crystal	case	functional	remark	result
C substituted for Si at the coincidence heterointerface between (110)-oriented tetragonal MoSi₂ and (110)-oriented bcc Ta	Γ = 1/1.06 atoms/nm², 3:7 interface supercell, twisted by 24.7°, Ta lattice strained 1.4% and -3.1%	RPBE	the same calculation in r2SCAN missed its lab check; an idealized interface, with no sites tried inside the Ta; the conductor would break within itself first	free-surface minus interface segregation energy per solute atom (Rice-Wang, negative = embrittling), with the solute on the Ta fracture surface -1.95 eV
interfacial Ru at coincident Mo(110)/Ti(0001)	Γ = 1/1.05 atoms/nm², 15:14 interface supercell, twisted by 0.4°, Ti lattice strained 1.4% and -0.6%	r2SCAN	this method missed its lab check; an idealized interface, with no sites tried inside the Ti; the partner has distorted; may depend strongly on the coverage; a lower, rearranged form isn't counted; the host has moments that may be an artifact	free-surface minus interface segregation energy per solute atom (Rice-Wang, negative = embrittling), with the solute on the Ti fracture surface 1.77 eV; ΔW_sep per unit area, solute staying with the Ti slab on separation 0.27 J m⁻²
Co_Cu at the Al-terminated θ-CuAl₂(001)/N-terminated WC-type TaN(0001) coincidence interface	solute coverage 1 atom per 1.08 nm², 3:15 coincidence cell, 15° rotation, TaN strained 0.1% and -3.7%	r2SCAN	this method missed its lab check; an idealized interface, with no sites tried inside the TaN; the fracture surfaces are metastable; the conductor would break within itself first	free-surface minus interface segregation energy per solute atom (Rice-Wang, negative = embrittling), with the solute on the CuAl₂ fracture surface -0.31 eV; change in work of separation per unit area, solute on the CuAl₂ fracture surface -0.05 J m⁻²
Co_Al at the Σ3 (111)[11̄0] STGB in CsCl-type RuAl	one solute per 0.62 nm² of boundary area	PBEsol	not checked against measurements; the fracture surfaces are metastable	ΔW_sep per solute atom (Rice-Wang), solute at the most stable site of either fracture surface, negative for embrittlement -0.37 eV
Ge at the (10-13)[1-210] symmetric tilt grain boundary in hcp Ru	one solute atom per 0.67 nm²	PBEsol	only its sign in r2SCAN was checked against measurements	ΔW_sep per solute atom (Rice-Wang), solute at the most stable site of either fracture surface, negative for embrittlement -1.48 eV
phosphorus substituted on an Mo site at the coincidence interface of tetragonal MoSi₂(110) with Si-terminated 3C-polytype SiC(111)	solute coverage 1 atom per 0.71 nm², 4:9 coincidence cell, 0.1° rotation, SiC strained -2% and -2.3%	PBEsol	the same calculation in r2SCAN missed its lab check; an idealized interface, with no sites tried inside the SiC	free-surface minus interface segregation energy per solute atom (Rice-Wang, negative = embrittling), with the solute on the MoSi₂ fracture surface -1.31 eV
Hf at the coincidence interface of Cu(111) with Ti-terminated TiN(111)	one solute atom per 0.66 nm², matched at 4:3 surface cells, rotated by 30°, TiN strained by -2.4% and -2.4%	r2SCAN	this method missed its lab check; an idealized interface, with no sites tried inside the TiN; the conductor would break within itself first	free-surface minus interface segregation energy per solute atom (Rice-Wang, negative = embrittling), with the solute on the Cu fracture surface -0.05 eV; ΔW_sep per unit area, solute staying with the Cu slab on separation -0.01 J m⁻²
Mo at the Ir(111)/TaN(0001) coincidence interface with Ta-terminated WC-type TaN	solute coverage 1 atom per 1.02 nm², 16:13 coincidence cell, 13.9° rotation, TaN strained 2.7% and 2.7%	RPBE	the same calculation in r2SCAN missed its lab check; an idealized interface, with no sites tried inside the TaN; the conductor would break within itself first	free-surface minus interface segregation energy per solute atom (Rice-Wang, negative = embrittling), with the solute on the Ir fracture surface -0.35 eV